1. F3 In1 Mn1(1 0 0) (No. 40), 4.1 Å film: r²SCAN+rVV10 (remark: not the ground state) net magnetic moment 1.00 μB per atom
2. Fe1 Mn1 Ni3 Pd2 Pt1 (No. 6): DFT-PBEsol net magnetic moment 1.17 μB per atom
3. Al5 Fe2 Ti1(1 0 0) (No. 139), 9.8 Å film: DFT (LDA) net magnetic moment 0.53 μB per atom
4. Sb1 U1(0 0 1) (No. 225), 18.3 Å film: DFT-r2SCAN (remark: doubtful: the cell isn't fully relaxed) net magnetic moment 1.46 μB per atom
5. Co1 Ga2 Ru1(1 1 0) (No. 225), 6.2 Å film: DFT-HSE06 (remark: doubtful) net magnetic moment 0.33 μB per atom
6. In1 Pt1 U1(10-10) (No. 189), 12.6 Å film: DFT-PBEsol net magnetic moment 0.77 μB per atom
7. Al2 Co1 Ir1 O8 (No. 71): OFR2 net magnetic moment 0.04 μB per atom
8. Ir1 Ni1 O4(0 0 1) (No. 13), 10.0 Å film: DFT-r2SCAN net magnetic moment 0.18 μB per atom
9. Fe1 Pt1 Sc2(1 1 0) (No. 123), 6.7 Å film: DFT-r2SCAN net magnetic moment 0.40 μB per atom
10. CoSb2F12 (P-1), sheet, 1 layer: GAM net magnetic moment 0.20 μB per atom
11. Co1 Ni3 Pt2 Ru1 (No. 44): HISS net magnetic moment 1.09 μB per atom
12. Ag1 Pt4, (101) surface slab, about 10 Å thick ({531} on the underlying cubic axes), with Ni for the outermost Pt: DFT-PBEsol net magnetic moment 0.21 μB per atom
13. Cs4IrO4 (C2/m): DFT (LDA) (remark: doubtful: the smearing may have much effect on the result) net magnetic moment 0.27 μB per atom
14. Cr1 Eu1 O3, (001) surface slab, about 8 Å thick, with Se for the outermost O: DFT-r2SCAN net magnetic moment 1.80 μB per atom
15. Cr2 Hf3 N5(1 1 0) (No. 139), 8.8 Å film: r²SCAN+rVV10 net magnetic moment 0.64 μB per atom
16. Cl3 I3 K2 Mn1 (No. 42): r²SCAN+rVV10 net magnetic moment 0.34 μB per atom
17. Mn2 Pt3 Ti1(0 1 0) (No. 65), 5.9 Å film: DFT-r2SCAN (remark: not the ground state; doubtful) net magnetic moment 1.33 μB per atom
18. B2 NpAs: LDA (VWN) net magnetic moment 1.92 μB per atom
19. Cr1 Ge2(0 0 1) (No. 62), 12.3 Å film: DFT-r2SCAN (remark: doubtful: this method may have relaxed the cell to another structure than the given one) net magnetic moment 0.45 μB per atom
20. Mg1 Mn1 O6 Sc2 (No. 148): r²SCAN+rVV10 net magnetic moment 0.30 μB per atom
21. Co2 Fe2 Ni1 (No. 107): r²SCAN+rVV10 net magnetic moment 2.00 μB per atom
22. Cr1 F6 In1 Sc1 (No. 5): DFT-PBEsol net magnetic moment 0.44 μB per atom
23. Bi2 Fe1 O6 Sn1(0 1 0) (No. 14), 6.0 Å film: DFT-r2SCAN net magnetic moment 0.40 μB per atom
24. YZrCo2 (P4/mmm): DFT (LDA) net magnetic moment 0.00 μB per atom
25. Am1 I2(0 0 1) (No. 14), 15.2 Å film: PBEsol+U net magnetic moment 2.33 μB per atom
26. LiEuO2 (Pnma), (100) surface, 5.6 Å film: DFT-r2SCAN net magnetic moment 1.50 μB per atom
27. Eu1 Fe2 Si2(1 0 1) (No. 139), 7.3 Å film: DFT-HSE06 net magnetic moment 2.21 μB per atom
28. MnPdTe4, (010) film, about 8 Å thick ({11-20} on the underlying hexagonal axes), with Ni for the outermost Mn: HSE12s net magnetic moment 0.26 μB per atom
29. K2 O4 Os1 Rb1(1 0 0) (No. 119), 6.3 Å film: DFT-PBEsol net magnetic moment 0.12 μB per atom
30. Fe4 Ni1 Pd4(0 0 1) (No. 139), 7.2 Å film: SOGGA net magnetic moment 1.58 μB per atom
31. Sr3PbCu2O6 (C2): DFT-r2SCAN net magnetic moment 0.00 μB per atom
32. Co1 Ga1 Mn1(1 1 0) (No. 107), 8.3 Å film: DFT-HSE06 net magnetic moment 1.76 μB per atom